[HSE06] NaLuO2 (R-3m, no. 166), (10-10)-oriented surface, 9.5-Å-thick slab: theoretical band gap = 1.51 eV